DFT results

- AcSr₂NaTe₄ (space group P2/m): DFT (PBEsol) Debye characteristic temperature from elastic data 190.3 K
- AlIn₆P₆Sb (space group R3m): r2SCAN meta-GGA E_f -0.4 eV atom⁻¹
- NaKO (space group R3m): TASK electron band mass 0.51 mₑ
- Al₄PtNi₃ (space group Pmmm): N12 density of states within about 0.2 eV of the Fermi energy 0.363 states/eV per atom